DFT results

NbMoSSe3 (P3m1), neutral Nb vacancy, 24-atom cell; PBE+D3(BJ) (remark: doubtful: the average over energy may be far from the value at the Fermi level itself, and can even change the other way); density of states within about 0.4 eV of the Fermi level: 0.313 states/eV per atom
TiVS4 (P-3m1), Al substituting for V, under -2.4% of biaxial strain in the (0001) plane, 1 in 4; PBE+D3(BJ); density of states within about 0.4 eV of the Fermi level: 0.395 states/eV per atom; spin polarisation near the Fermi level: 10.02 %; largest spin moment on one atom: 0.176 μB
TaMo3S4Se4 (P3m1, No. 156); DFT (PBE); density of states within about 0.4 eV of the Fermi level: 0.210 states/eV per atom
LiGa (Fd-3m), neutral Ga-on-Li antisite, 32-atom cell; rev-vdW-DF2; density of states within about 0.4 eV of the Fermi level: 0.196 states/eV per atom
Ti2Te2P, substitutional boron impurity at the phosphorus site in a sheet, 14.3% B substitution; DFT (PBEsol); density of states within about 0.4 eV of the Fermi level: 0.521 states/eV per atom
BaPd2PAs (P4mm, No. 99); optB86b-vdW; density of states within about 0.4 eV of the Fermi level: 0.380 states/eV per atom
copper rhodium selenide (CuRh2Se4) (I4_1/amd, No. 141), neutral copper-on-rhodium antisite, periodic cell with 28 atoms; DFT (PBEsol); density of states within about 0.4 eV of the Fermi level: 0.547 states/eV per atom
L12 PtNi3, neutral interstitial carbon atom, periodic cell with 32 atoms; DFT (PBE); density of states within about 0.4 eV of the Fermi level: 1.460 states/eV per atom; spin polarisation near the Fermi level: -44.88 %; net spin moment of the cell: 15.07 μB; largest spin moment on one atom: 0.693 μB